Calculated properties

With DFT (r2SCAN), we obtain for an O atom (bonded to 3 Ga; 2.68 Å from the defect) at interstitial H (charge -1; as H on metal; nearest metals Ga at 1.6 Å, In at 2.3 Å, Zn at 2.7 Å, Ga at 3.0 Å and Ga at 3.0 Å) in amorphous InGaZnO4 of low density (4.75 g/cm³) (remark: such values missed their lab check; a learned potential made the glass; usually not the lowest form at this charge; includes a lasting rearrangement of the glass) a ¹⁷O quadrupole coupling C_Q (eQV_zz/h) of 3.01 MHz and an EFG asymmetry parameter η of 0.74.